* Pd6GeSi2 in P-6, -3% biaxial strain in the (0001) plane: GGA-PBE strain normal to the (0001) plane 4.849 %
* C2 Si1 Ti1 in No. 156, under biaxial strain of -2% in the (0001) plane: GGA-PBE strain normal to the (0001) plane 2.090 %
* hexagonal MoP, under biaxial strain of -2.25% in the (0001) plane: GGA-PBE strain normal to the (0001) plane 1.465 %
* Co1 Ni1 Se2 in No. 164, under biaxial strain of +2% in the (0001) plane: GGA-PBEsol strain normal to the (0001) plane -1.761 %
* LiVF3 in R-3, -4.5% biaxial strain in the (0001) plane: GGA-PBEsol strain normal to the (0001) plane 3.274 %
* C3 Hf5 N3 Nb1 in No. 156, under biaxial strain of -0.5% in the (0001) plane: GGA-PBE strain normal to the (0001) plane 0.339 %
* ordered CdSn0.5Ge0.5O3 in No. 146, under biaxial strain of +2.4% in the (0001) plane: GGA-PBE strain normal to the (0001) plane -2.065 %
* Cs1 I3 Mn1 in No. 194, under biaxial strain of +3% in the (0001) plane: r²SCAN strain normal to the (0001) plane -0.752 %
* Cd1 Cl2 in No. 166, under biaxial strain of +2% in the (0001) plane: PBE+D3(BJ) strain normal to the (0001) plane -2.013 %
* hexagonal graphite (C), under biaxial strain of +1% in the (0001) plane: rev-vdW-DF2 strain normal to the (0001) plane 0.195 %
* ordered CdSe0.5Te0.5 in No. 160, under biaxial strain of -3% in the (0001) plane: GGA-PBEsol strain normal to the (0001) plane 2.687 %
* Al2 B2 Ba1 O7 in No. 155, under biaxial strain of +1.5% in the (0001) plane: GGA-PBEsol strain normal to the (0001) plane -1.651 %
* delafossite LaCuO2 in R-3m, -1.5% biaxial strain in the (0001) plane: GGA-PBE strain normal to the (0001) plane 1.125 %
* Ge6 Si5 Sn1 in No. 156, under biaxial strain of +3% in the (0001) plane: r²SCAN strain normal to the (0001) plane -0.800 %
* BaAlSiH in P3m1, +0.5% biaxial strain in the (0001) plane: GGA-PBE strain normal to the (0001) plane -0.364 %
* Fe1 Mg1 O3 in No. 148, under biaxial strain of +3% in the (0001) plane: GGA-PBE strain normal to the (0001) plane -2.266 %